First-principles data

With HSE06, we obtain for a Zn atom (bonded to 4 O at 1.93 to 2.06 Å; 5.5 Å into the amorphous InGaZnO4 from the interface) in a stack of a-SiO2/a-InGaZnO4 stack (remark: one small model of the interface) an intrinsic-atomic-orbital (IAO) charge of Zn (ground state) of 1.50 e.